Calculated properties

We ran HSEsol on In7AlP3Sb5 (P3m1) (+1.6% biaxial strain in the (0001) plane) and found that its calculated band-gap energy is 0.00 eV.
When Ba3GeTe4 (Pm-3m, #221) is calculated with MACE-MPA-0 (machine-learned potential), the mean atomic volume is 40.7 Å3/atom.
When Ta2ZrC3 (Immm) is calculated with DFT (LDA) (remark: doubtful: it includes the strain energy of another functional's geometry), the formation energy is -0.77 eV per atom.
We ran DFT-PBEsol on MnVCS (P3m1, #156) (+1.2% equibiaxial strain in (0001)) and found that its strain component in the direction normal to (0001) is -0.544 %.
We ran MACE-MPA-0+D3(BJ) (machine-learned potential) on Sr2HfGeO6 (Fm-3m) and found that its mean atomic volume is 12.4 Å3/atom.
We ran DFT-r2SCAN on Ge2Si (Imma, #74) and found that its mean atomic volume is 21.8 Å3/atom.
When MgGeO2I2 (Pmm2, #25) is calculated with PBE+D3(BJ), the mean atomic volume is 20.7 Å3/atom.
We ran PET-MAD-S 1.6 (machine-learned potential) on B5NP2As2 (R3m, #160) and found that its formation energy is -0.14 eV per atom.
When Pd3Cd3Al2 (Pmm2, #25) is calculated with DFT-PBE, the unit-cell parameter a is 4.433 Å, the unit cell dimension b is 5.927 Å, the c-axis length is 5.258 Å, the ρ is 8.541 g cm⁻³ and the average nearest-neighbor distance is 2.788 Å.
We ran DFT-PBEsol on Sc4TiN4P (Cm, #8) (-3% equibiaxial strain in (100)) and found that its unit-cell parameter a is 10.83 Å, its unit cell dimension b is 3.088 Å, its c-axis length is 7.886 Å, its ρ is 4.518 g cm⁻³, its average nearest-neighbor distance is 2.159 Å and its minimum first-shell distance around Sc is 2.109 Å.
We ran DFT (LDA) on Cr2SbBr2I (Pmm2) and found that its lowest q = 0 optical phonon frequency ν_opt (minus sign if imaginary) is 59.28 cm⁻¹.
We ran DFT-r2SCAN on TaNbTe4 (P-6m2) (-2% biaxial strain in the (0001) plane) and found that its density of states within about 0.2 eV of the Fermi energy is 0.931 states/eV per atom.
When ordered GaP0.75As0.25 (Amm2, #38) (uniaxial [100] strain of +1.5%) is calculated with DFT (LDA), the calculated minimum direct band gap is 1.175 eV.
When CrO (P42/mmc) (-0.8% biaxial strain in the (001) plane) is calculated with DFT-PBEsol, the net magnetic moment μ is 0.00 μ_B/atom.
We ran MACE-MPA-0 (machine-learned potential) on MoIrAgCu (P3m1, #156) and found that its elastic tensor component C44 is 35.56 GPa, its Poisson's ratio (Voigt–Reuss–Hill average) is 0.351, its longitudinal sound velocity vl (polycrystalline) is 4.197 km/s, its polycrystalline transverse sound velocity is 2.010 km/s and its θD^el is 271.7 K.
We ran revPBE+SOC on As (Pm-3m) and found that its density of states within about 0.2 eV of the Fermi energy is 0.448 states/eV per atom and its average Fermi velocity is 15.69 10⁵ m/s.
We ran r2SCAN+D4 on BiSbS3 (C2, #5) and found that its direction-averaged hole mass mh (harmonic mean) is 0.824 m_e.
We ran SCAN on ordered Ga0.5Al0.5Sb (C2/m, #12) ((001) plane strained biaxially by +2%, remaining dimensions unchanged) and found that its calculated band-gap energy is 0.00 eV.
We ran PET-MAD-S 1.6 (machine-learned potential) on ordered Zr0.25Ti0.75GeSi (C2, #5) and found that its formation energy is -0.45 eV per atom.
We ran MS2 on Na4SbNbAs4 (I222) and found that its calculated minimum direct band gap is 1.386 eV.
We ran PET-OMat-S (machine-learned potential) on ordered Ge1.5Si1.5N4 (P-6, #174) (+3.6% equibiaxial strain in (0001)) and found that its strain energy is 40.09 meV atom⁻¹ and its average in-plane stress (σxx + σyy)/2 (tensile > 0) is 14.61 GPa.
When B2 CuPd (Pm-3m, #221) is calculated with DFT-PBE, the bulk modulus is 152 GPa.
We ran DFT-PBEsol on IrCo2Al (P4/mmm, #123) and found that its unit-cell parameter a is 2.632 Å, its ρ is 11.85 g cm⁻³ and its average nearest-neighbor distance is 2.513 Å.
When CoNi2Al6 (I4/mmm, #139) is calculated with SevenNet-0 (machine-learned potential), the VRH shear modulus G is 42.45 GPa, the Young's modulus (Voigt–Reuss–Hill average) is 114.9 GPa, the elastic tensor component C11 is 186.7 GPa, the elastic tensor component C12 is 106.6 GPa, the elastic tensor component C13 is 98.61 GPa and the elastic tensor component C33 is 195.4 GPa.
When δ-WN (P-6m2) is calculated with DFT-PBE (remark: without LO-TO splitting), the ω_max(Γ) is 465 cm⁻¹.
When Cu2InScO4 (P-3m1, #164) is calculated with SevenNet-0 (machine-learned potential), the lowest q = 0 optical phonon frequency ν_opt (minus sign if imaginary) is 38.60 cm⁻¹.
We ran DFT-PBE on AuAg2Cd (P3m1, #156) and found that its ρ is 11.67 g cm⁻³, its average nearest-neighbor distance is 2.932 Å, its unit-cell parameter a is 3.002 Å, its c-axis length is 9.570 Å and its average nearest-neighbor distance at the 12-coordinate Cd site is 2.998 Å.
When β-quartz germanium oxide is calculated with DFT-r2SCAN (remark: doubtful: it includes the strain energy of another functional's geometry), the ΔE relative to P41212 is 73.96 meV atom⁻¹.
We ran WC on BaNi2As2 (C2/m, #12) and found that its density of states within about 0.2 eV of the Fermi energy is 0.692 states/eV per atom.
When LiMnF3 (P213, #198) is calculated with PW91 (remark: not the ground state), the net magnetic moment μ is 1.00 μ_B/atom.
When ordered In0.5Ga0.5N (P-4m2, #115) ((001) plane strained biaxially by +1%, remaining dimensions unchanged) is calculated with DFT-PBEsol, the lowest q = 0 optical phonon frequency ν_opt (minus sign if imaginary) is 146.5 cm⁻¹.
We ran DFT-PBE on CdHg3SeTe3 (P4/mmm) and found that its density of states within about 0.2 eV of the Fermi energy is 0.506 states/eV per atom.